Crystal  Symmetry  System  Method  Result
zirconium(IV) silicate  I4₁/amd, no. 141  La–H defect pair (La(Zr)–Hᵢ), charge 0, C1 symmetry, local vibrational mode: the highest of 4, mainly a stretch of O-H  r2SCAN  fraction of the mode's kinetic energy localized on the defect's H atom 0.94; modal KE fraction (O neighbour, 0.99 Å from defect H) 0.06; angle between the c axis and the displacement of the defect H atom 86 degrees
4H-SiC  P63mc  Mg on Si's site next to vanadium (V, which isn't a vacancy) on Si's site, 4H polytype, charge 0, Cs symmetry, local vibrational mode: the 3rd highest of 3, mostly of atoms other than the defect's Mg, in a phonon gap  r2SCAN  kinetic energy distribution (KED) fraction for one carbon atom 2.13 Å from the defect's magnesium 0.56; largest single-atom fractional contribution to the kinetic energy of the mode among 3 nearby silicon atoms 0.08; normalized kinetic energy distribution (KED) weight of the Si atom contributing 2nd most to the mode out of 3 nearby 0.07; fractional contribution of a nearby silicon atom to the kinetic energy of the mode (3rd highest of 3 such contributions) 0.06; kinetic energy distribution (KED) fraction for one carbon atom 2.14 Å from the defect's magnesium 0.04; fraction of the mode's kinetic energy localized on the defect's Mg atom 0.03
gallium monoarsenide  -  Si–Li defect pair (Si(As)–Liᵢ), charge 0, C3v symmetry, local vibrational mode: the 4th highest of 4, shared by the defect's Si and Li  r2SCAN  fraction of the mode's kinetic energy localized on the defect's Li atom 0.55; fraction of the mode's kinetic energy localized on the defect's Si atom 0.25; kinetic energy distribution (KED) fraction for one gallium atom 2.37 Å from the defect's silicon 0.12; angular deviation from ⟨111⟩ of the motion of the lithium atom in the defect 1 degrees
wurtzite GaN  P63mc  B on Ga's site next to O on N's site, charge +1, Cs symmetry, local vibrational mode: the 7th highest of 10, in a phonon gap  r2SCAN  proportion of the vibrational mode's kinetic energy carried by an N neighbour 1.53 Å away from the B of the defect (greater share of 2 such neighbours) 0.26; proportion of the vibrational mode's kinetic energy carried by an N neighbour 1.53 Å away from the B of the defect (lesser share of 2 such neighbours) 0.25; fraction of the mode's kinetic energy localized on the defect's B atom 0.20; modal KE fraction (N neighbour, 1.54 Å from defect B) 0.12
bixbyite In2O3  Ia-3  Si on In's site next to a vacancy of O, charge +3, C1 symmetry, local vibrational mode: the 4th highest of 4, mainly a stretch of O-Si  r2SCAN  proportion of the vibrational mode's kinetic energy carried by an O neighbour 1.69 Å away from the Si of the defect (greater share of 2 such neighbours) 0.44; fraction of the mode's kinetic energy localized on the defect's Si atom 0.27; proportion of the vibrational mode's kinetic energy carried by an O neighbour 1.66 Å away from the Si of the defect (greater share of 2 such neighbours) 0.10; proportion of the vibrational mode's kinetic energy carried by an O neighbour 1.66 Å away from the Si of the defect (lesser share of 2 such neighbours) 0.07; proportion of the vibrational mode's kinetic energy carried by an O neighbour 1.69 Å away from the Si of the defect (lesser share of 2 such neighbours) 0.04; angular deviation from ⟨110⟩ of the motion of the silicon atom in the defect 6 degrees
indium monophosphide  -  C–P defect pair (C(P)–P(In)), charge -1, C3v symmetry, local vibrational mode: the 6th highest of 6, mostly of atoms other than the defect's C and P, 2-fold degenerate, in a phonon gap  r2SCAN  highest proportion of the mode's vibrational kinetic energy localised on any one of the 3 P neighbours 2.69 Å from the P of the defect 0.14; weight in the mode's kinetic energy distribution (KED) of a single P at 2.69 Å from the defect P, 2nd highest of 3 such atoms 0.13; 3rd largest fractional contribution to the kinetic energy of the mode among the 3 phosphorus atoms 2.69 Å from the defect's phosphorus atom 0.13; fraction of the mode's kinetic energy localized on the defect's P atom 0.07; largest single-atom fractional contribution to the kinetic energy of the mode among 7 nearby indium atoms 0.07; normalized kinetic energy distribution (KED) weight of the In atom contributing 2nd most to the mode out of 7 nearby 0.06
hafnium(IV) oxide  Pca2₁, no. 29  N replacing O, charge +2, at a 3-fold site of O, C1 symmetry, local vibrational mode: the only one, mainly a stretch of O-N  r2SCAN  fraction of the mode's kinetic energy localized on the defect's N atom 0.54; modal KE fraction (O neighbour, 1.41 Å from defect N) 0.45
hafnon (hafnium(IV) silicate)  -  La–H defect pair (La(Hf)–Hᵢ), charge 0, C1 symmetry, local vibrational mode: the 3rd highest of 4, in a phonon gap  r2SCAN  modal KE fraction (O neighbour, 0.99 Å from defect H) 0.42; fraction of the mode's kinetic energy localized on the defect's H atom 0.28; mode KE fraction on one nearby Si 0.21; angle between the c axis and the displacement of the defect H atom 39 degrees